First-principles data

[r2SCAN+rVV10] Ba,Mo-codoped polar orthorhombic HfO2 (Pca2₁) with 6.25% Ba and 6.25% Mo on the cation sites, zero pressure, one Hf28Ba2Mo2O64 SQS: average bond length of O = 2.110 Å